First-principles data

BaZn2AlSi (Fmm2, No. 42) / HSE06 / calculated band gap 0.0 eV